Computed values

Si0.5Ge0.5(100)-2×1:H (one per dimer atom) after H→Cl exchange at 4.9 per nm², recoil ejection of SiCl from the surface, single trajectory, recoil energy 7.965 eV, whole SiCl group kicked along the outward surface normal, 3 Si–Ge bonds to the surface, group's Si atom 2.03 Å below the topmost atom, 1.22 nm² cell, 0 K
functional: r2SCAN molecular dynamics
largest displacement in the slab (as the SiCl comes clear): 1.21 Å

surface formed when 13.5 Br atoms per nm² are added to clean Si(100) with p(2×2) dimer buckling, recoil ejection of Si2Br5 from the surface, single trajectory, recoil energy 1.925 eV, whole Si2Br5 group kicked along the outward surface normal, 1 Si–Si bond to the surface, group's Si atom 3.48 Å below the topmost atom, 1.18 nm² cell, 0 K
functional: r2SCAN molecular dynamics
remark: may be off, as the trajectory didn't conserve energy well
largest displacement in the slab (as the Si2Br5 comes clear): 2.39 Å

amorphous SiO2 bearing free OH, reconstructed and then loaded with 5.5 HF per square nanometre, recoil ejection of OSiF2(OH) from the surface, single trajectory, recoil energy 14.4 eV, whole OSiF2(OH) group kicked along the outward surface normal, 1 O–Si bond to the surface, group's O atom 2.54 Å below the topmost atom, 1.45 nm² cell, 0 K
functional: r2SCAN molecular dynamics
remark: a learned potential made the glass
largest displacement in the slab (as the OSiF2(OH) comes clear): 3.88 Å